DFT results

Crystal	Symmetry	Case	Functional	Remark	Result
bare W(110)	-	HfCl4 adsorbed on a full inhibitor layer of p-toluidine (bound by toluidine → C7H8N* + ½ H2; 2.0 per nm²), less one molecule per cell,, 1.48 nm² cell	r2SCAN+rVV10	not checked against measurements	E_ads of the molecule (negative = bound) -3.63 eV
N2 adsorbed on bare RuAl(110)	-	coverage 1.00 per nm², intact	RPBE	the same calculation in r2SCAN+rVV10 missed its lab check	adsorption energy, defined as E(adsorbate/surface) − E(surface) − E(free adsorbate) -0.55 eV
SrHg2In2	I4/mmm, No. 139	geometry optimized at the r²SCAN level	PBEsol	-	v_F (Fermi-surface average) 9.50 ×10⁵ m/s
the reaction cyclo[CCH(O)CHCHCHCH]* + O* → cyclo[CCCH(O)CHCHCH]* + OH* on Rh(211)	-	-	r2SCAN+rVV10//rev-vdW-DF2	not checked against measurements; the slab's lower magnetic state isn't used	energy of reaction with all species adsorbed separately -0.29 eV
gas-phase ion-pair formation e⁻ + Si(OEt) → Si⁻ + OEt⁺ (rearranged) + e⁻	-	-	CCSD(T)//ωB97X-D3(BJ)	not checked against measurements	thermochemical threshold at 0 K 9.46 eV
4H-SiC	-	Ir_C center, defects of charge +1 on quasi-cubic C sites of the 4H lattice, mean over crystal directions, ignoring scattering by free carriers	PBEsol (partly with r2SCAN force constants) + T-matrix and Boltzmann transport	the same calculation in r2SCAN missed its lab check on dopants that give free carriers; the defect's scattering is probably a little low; from a small supercell, whose images affect the defect strongly	300 K lattice thermal conductivity at a defect density of 1E17 cm-3 420 W/(m K); lattice thermal conductivity at 300 K for a defect concentration of 1 × 10¹⁸ cm⁻³ 395 W/(m K); lattice thermal conductivity κ_l (300 K, 1e19 defects/cm³) 303 W/(m K); lattice thermal conductivity at 300 K for a defect concentration of 1 × 10²⁰ cm⁻³ 127 W/(m K)
the gas-phase dissociation In(EtCp)Me2⁻ (rearranged) → InMe2⁻ + EtCp	-	-	ωB97M-V//ωB97X-D3(BJ)	not checked against measurements	E_diss at 0 K 1.82 eV
In3Te4	R-3m, No. 166	geometry optimized at the r²SCAN level	r2SCAN + SOC	without dispersion, so weakly bound layers or chains may lie too far apart	ρλ along the a axis at constant λ 30.7 ×10⁻¹⁶ Ω m²; c-axis ρ₀λ figure of merit in the constant-mean-free-path approximation 193 ×10⁻¹⁶ Ω m²; resistivity-mean free path product ρλ in the constant-λ approximation (from the orientationally averaged conductivity) 42.7 ×10⁻¹⁶ Ω m²
a Si dangling bond (backed by three N) near the interface of Si3N4 on the polar faces of GaN	-	5.1 Å into the amorphous Si3N4 from interface 2, the N face, (000-1), of GaN against Si3N4, total charge 0, reaction: among the atoms of Si-H + NH3, a step that breaks Si-H, Si-H and N-H and forms Si-H, Si-H and H-N	RPBE + transition-state theory with a kT/h prefactor	one path at one site in one model; a more direct path may be much lower; not checked against measurements	log10 of the zero-point-energy-corrected forward reaction frequency in Hz (s⁻¹) at 125 °C -10.8; log10 of the zero-point-energy-corrected forward reaction frequency in Hz (s⁻¹) at 400 °C -0.9; log10 of the ZPE-corrected reverse rate constant in s⁻¹ at 125 °C -10.8; log10 of the ZPE-corrected reverse rate constant in s⁻¹ at 400 °C -0.9
bare Ru(0001)	-	band of the Ru-S stretch of S bonded to C and three Ru (mixed with the skeletal bend at Ru bonded to 9 Ru and S; skeletal bend at S bonded to C and three Ru; the higher in wavenumber of 2 such; one mode per cell) at the reacting site after the step EtSH → SEt* + H* (EtSH dissociates at a bond to H), 1.0 nm² cell	r2SCAN+rVV10	such values missed their lab check in r2SCAN+rVV10; the product may have lower forms	harmonic wavenumber 399 cm⁻¹; harmonic frequency with H replaced by D 374 cm⁻¹
the aqueous cleavage of the Si-O bond of Si(CH3)3-OSi(OH)3 (a cluster model of a silylated oxide or low-k film) by water (helped by H3PO4)	-	3 further explicit waters, etchant at 1 mol/L, direct path with no adduct	ωB97M-V/SMD//B3LYP-D4	this method missed its lab check; the change with temperature is unreliable	Gibbs free energy barrier at 80 °C (largest rise from the reactants or any preceding minimum) 106.1 kJ/mol; log₁₀(k_TST/s⁻¹) per bond (80 °C, [etchant] = 1 M) -2.8; Gibbs free energy barrier at 160 °C (largest rise from the reactants or any preceding minimum) 123.5 kJ/mol; log₁₀(k_TST/s⁻¹) per bond (160 °C, [etchant] = 1 M) -1.9
activated complex in the gas-phase addition reaction between MoO2F2 and SiH2Cl2 that gives MoO(SiH2ClO)ClF2	-	reaction path with spin multiplicity 1	ωB97X-D3(BJ)	-	abs(ν_imag) 185 cm⁻¹; Hirshfeld charge of the first reactant fragment 0.03 e
cyclic adsorbate cyclo[C(CHC)CCCHCH] on an Ir(111) slab	-	-	optB88-vdW//rev-vdW-DF2	the same calculation in rev-vdW-DF2 missed its lab check	E_f (vs. CH4(g), H2(g)) 8.22 eV
gas-phase reaction HfI4 + SiCl(OSiH3)3 → HfClI3 + SiI(OSiH3)3	-	second reactant: a molecular model of a chloride; surface modeled: silica	CCSD(T)//ωB97X-D3(BJ)	not checked against measurements	ΔH_rxn at 298 K 9.6 kJ/mol
InGaZnO4	P2/m, No. 10	Mg_Zn–Sn_In complex, Ga and Zn ordered in rows, charge +1, on the In site with 6 O at 2.17 to 2.23 Å, atom: Sn with 6 O at 2.08 to 2.13 Å, part of the defect	PBEsol ΔSCF on r2SCAN geometries	such values missed their lab check, which had only other elements	ΔE_B(Sn 3d) relative to Sn_Ga (q = +1) -0.28 eV
the aqueous cleavage of the Al-O bond of Al(OH)2(H2O)-OSi(OH)3 (a cluster model of a silicate of Al) by oxalic acid	-	3 further explicit waters, etchant at 1 mol/L, a path on which the metal first binds the new group	ωB97M-V/C-PCM//B3LYP-D4	this method missed its lab check; the metal has fewer neighbors than in many solids, so may react far more easily than its film; the metal may hold too few waters; ωB97M-V's barriers on metals are below measured ones; forms with a further bridge, which can be much lower, were left out	Gibbs free energy barrier at 25 °C (largest rise from the reactants or any preceding minimum) 65.6 kJ/mol; log₁₀(k_TST/s⁻¹) per bond (25 °C, [etchant] = 1 M) 1.3